compound	space group	case	theory	remark	substitutional energy [eV]
Ga5AlSb6	Pmm2	Zn substituting for Ga (site 2 of 3), 1 in 10	LDA	-	0.4
Nb₃Sr₂CsO₁₀	No. 123	molybdenum incorporated on the niobium sublattice (Mo_Nb) (6-fold site), 1 of 6 replaced	r²SCAN	-	2.8
Nb5Se4	I4/m	Ta substituting for Nb (12-fold site), 1 in 15	MS1	doubtful: it includes the strain energy of another functional's geometry	0.3
VAg₃Te₄	No. 31	tantalum incorporated on the vanadium sublattice (Ta_V), 1 of 4 replaced	r²SCAN	-	-0.1
Mo3Te4	R-3	S substituting for Te (3-fold site), 1 in 16	SevenNet-l3i5 (machine-learned potential)	-	-0.8
CoAu2CuSn4	P2/m	Cd substituting for Cu, 1 in 4	r²SCAN	-	0.9
B2 AlIr	-	lithium incorporated on the aluminum sublattice (Li_Al), 1 of 16 replaced	r²SCAN	-	0.0
Fe₂Si	No. 189	copper incorporated on the iron sublattice (Cu_Fe) (13-fold site), 1 of 18 replaced	r²SCAN+rVV10	doubtful: it includes the strain energy of another functional's geometry	0.7
Ba2LaRuO6	P-1	Br substituting for O (site 3 of 3), 1 in 18	r²SCAN	not the ground state	2.8
In₂CuAu₉	No. 123	silver incorporated on the gold sublattice (Ag_Au) (site 4 of 4), 1 of 18 replaced	AM05	doubtful: it includes the strain energy of another functional's geometry	0.0
ZrCo₂Si₂	No. 139	scandium incorporated on the cobalt sublattice (Sc_Co), 1 of 10 replaced	r²SCAN+rVV10	-	2.0
1T-HfS2	P-3m1	Li substituting for Hf, 1 in 9	PBEsol	doubtful: it includes the strain energy of another functional's geometry	5.7
fluorite-type PtAl2	Fm-3m	Ga substituting for Pt, 1 in 16	HSE06	doubtful	2.4
delta-MoN	No. 186	scandium incorporated on the molybdenum sublattice (Sc_Mo) (site 1 of 2), 1 of 16 replaced	PBEsol	doubtful: a reported test of magnetic order or of stability may not show what is said of it	-2.1
TaNb4Cu4Si4	I4/m	Fe substituting for Cu, 1 in 8	r²SCAN+rVV10	doubtful: it includes the strain energy of another functional's geometry	0.5
Zr5Si3N	P63/mcm	Mo substituting for Zr (8-fold site), 1 in 20	SevenNet-l3i5 (machine-learned potential)	-	0.0